{"compound": "unsupported (100) slab of rutile TiO₂ (space group P42/mnm) containing 3 cation layers", "system": "bare", "method": "r2SCAN+rVV10", "remark": "not checked against measurements", "average bond distance in metal layer 1 counting inward from the surface (mean of top and bottom) [angstrom]": 1.895, "average bond distance in metal layer 2 counting inward from the surface (mean of top and bottom) [angstrom]": 1.943}
{"compound": "unsupported (110) nanosheet comprising 6 cationic layers of t-ZrO₂ (P42/nmc)", "system": "indexed on a 3.6 × 3.6 × 5.2 Å cell, with 1 × (O replaced by 2 F) on each face per 26 Å² cell", "method": "r2SCAN+rVV10", "remark": "not checked against measurements; it may have no barrier to the lower form; only metastable", "average bond length in cation layer 1 from the surface with the higher vacuum level [angstrom]": 2.103, "average bond length in cation layer 2 from the surface with the higher vacuum level [angstrom]": 2.169, "average bond length in cation layer 3 from the surface with the higher vacuum level [angstrom]": 2.154, "average bond length in cation layer 4 from the surface with the higher vacuum level [angstrom]": 2.155, "average bond length in cation layer 5 from the surface with the higher vacuum level [angstrom]": 2.174, "average bond length in cation layer 6 from the surface with the higher vacuum level [angstrom]": 2.108}